clean amorphous Al2O3 with adsorbed WF6, intact molecule, surface coverage 0.90 nm^-2 / r2SCAN+rVV10 (remark: partly dissociated, with a bond stretched by over 18%; one small patch, and a learned potential made the glass; at best metastable, as a reacted form is lower in r2SCAN+rVV10) / shortest bond from adsorbate F to surface Al 1.75 Å / shortest bond from adsorbate W to surface O 1.92 Å / largest change in W-F bond length on adsorption 0.354 Å
TaF5 adsorbed on Al-terminated Al3Ta(110) precovered with 17.2 H per nm², 1.4 nm² cell / rev-vdW-DF2 (remark: the surface itself rearranges; the search may have missed a lower arrangement of the layer; may include a further rebuilding of the surface) / shortest bond from adsorbate F to surface Al 1.86 Å / longest Ta-F bond length within the adsorbate 2.08 Å